{"compound": "the aqueous oxidation of the Al-P bond of AlCl2(H2O)-PH2 (a cluster model of AlP) by H2O2", "system": "3 further explicit waters, etchant at 1 mol/L, multistep oxidation", "method": "ωB97M-V/C-PCM//B3LYP-D4", "remark": "this method missed its lab check; probably too high, as this functional overestimates saddles with a long O-O bond; the metal has fewer neighbors than in many solids, so may react far more easily than its film; the metal may hold too few waters; ωB97M-V's barriers on metals are below measured ones", "Gibbs energy of activation at 25 °C taken as the largest increase from the reactants or any preceding minimum [kJ mol⁻¹]": 81.7, "decadic logarithm of the Eyring–Polanyi rate per bond in s⁻¹ at 25 °C with etchant at 1 mol dm⁻³": -1.5}
{"compound": "the aqueous cleavage of the W-O bond of WO2(OH)-OWO2OH (a cluster model of WO3) by F⁻", "system": "3 further explicit waters, etchant at 1 mol/L, an alternative to the lowest path found, a path on which the metal first binds the new group", "method": "ωB97M-V/SMD//B3LYP-D4", "remark": "this method missed its lab check; the metal has fewer neighbors than in many solids, so may react far more easily than its film; the metal may hold too few waters; ωB97M-V's barriers on metals are below measured ones; forms with a further bridge, which can be much lower, were left out", "Gibbs energy of activation at 25 °C taken as the largest increase from the reactants or any preceding minimum [kJ mol⁻¹]": 38.4}
{"compound": "HF-mediated Si–O bond hydrolysis in Si(OSiH3)3–OH (SiO2 cluster model) in water", "system": "3 extra explicit H2O, [etchant] = 1 M, associative alternative to the lowest pathway found", "method": "ωB97M-V/SMD//B3LYP-D4", "remark": "this method missed its lab check", "Gibbs energy of activation at 25 °C taken as the largest increase from the reactants or any preceding minimum [kJ mol⁻¹]": 86.2}
{"compound": "water attack on the Si-O bond of SiF2-O in the SiF2O(SiH2O) ring (cluster model for strained SiO2), aided by H3PO4, in aqueous solution", "system": "with 3 extra explicit water molecules and 1 M etchant, via an associative route", "method": "PBE0-D3(BJ)/SMD//B3LYP-D4", "remark": "this method missed its lab check; rough, as its top isn't a saddle", "Gibbs energy of activation at 25 °C taken as the largest increase from the reactants or any preceding minimum [kJ mol⁻¹]": 26.0, "decadic logarithm of the Eyring–Polanyi rate per bond in s⁻¹ at 25 °C with etchant at 1 mol dm⁻³": 8.2}
{"compound": "the aqueous oxidation of the Si-H bond of SiH(GeH3)(OH)-H (a cluster model of SiGe) by H2O2", "system": "3 further explicit waters, etchant at 1 mol/L, multistep oxidation", "method": "PBE0-D3(BJ)/SMD//B3LYP-D4", "remark": "this method missed its lab check", "Gibbs energy of activation at 25 °C taken as the largest increase from the reactants or any preceding minimum [kJ mol⁻¹]": 106.2, "decadic logarithm of the Eyring–Polanyi rate per bond in s⁻¹ at 25 °C with etchant at 1 mol dm⁻³": -5.8}
{"compound": "borosilicate glass B-O scission by OH⁻ (aqueous, cluster model B(OH)2-OSi(OH)3)", "system": "no extra explicit waters, [etchant] = 1 mol/L, by an associative mechanism", "method": "DLPNO-CCSD(T)/CBS//B3LYP-D4 plus ωB97M-V/SMD solvation", "remark": "this method missed its lab check; with so few waters the barrier may be far off", "Gibbs energy of activation at 25 °C taken as the largest increase from the reactants or any preceding minimum [kJ mol⁻¹]": 55.4, "decadic logarithm of the Eyring–Polanyi rate per bond in s⁻¹ at 25 °C with etchant at 1 mol dm⁻³": 3.1}
{"compound": "aqueous cleavage of the Si-Ge bond of SiH-Ge at a corner of a ten-atom cage cut from silicon and capped with H, as on a (111) face, with Si elsewhere (a cluster model of SiGe) by HF", "system": "with 3 extra explicit water molecules and 1 M etchant, via an associative route", "method": "PBE0-D3(BJ)/SMD//B3LYP-D4", "remark": "this method missed its lab check; rough, as its top isn't a saddle; ωB97M-V's barriers for Ge and SiGe are far above those from measured etch rates", "Gibbs energy of activation at 25 °C taken as the largest increase from the reactants or any preceding minimum [kJ mol⁻¹]": 119.8, "decadic logarithm of the Eyring–Polanyi rate per bond in s⁻¹ at 25 °C with etchant at 1 mol dm⁻³": -8.2}
{"compound": "attack of HCl(aq) that breaks the Si–N bond of Si(NHSiH3)2F-NHSiH3 (a cluster representing silicon nitride)", "system": "3 additional explicit water molecules, 1 M preassociated etchant, associative pathway", "method": "LC-ωPBE-D3(BJ)/SMD//B3LYP-D4", "remark": "this method missed its lab check; ωB97M-V's Si-N barriers are far below those from measured etch rates", "Gibbs energy of activation at 25 °C taken as the largest increase from the reactants or any preceding minimum [kJ mol⁻¹]": 53.6, "log10 of the Eyring rate constant per bond (s⁻¹) at 25 °C and 1 M preassociated etchant": 3.4}